Simulation summary

When triclinic ordered Sr<sub>2</sub>AsCl<sub>0.5</sub>Br<sub>0.5</sub> (P1, triclinic) is calculated with HSE06, the formation energy is -1.80 eV per atom. When triclinic BaLi<sub>2</sub>SiS<sub>3</sub>Se (P1, triclinic) is calculated with MACE-MPA-0 (machine-learned potential), the formation energy is -1.34 eV per atom.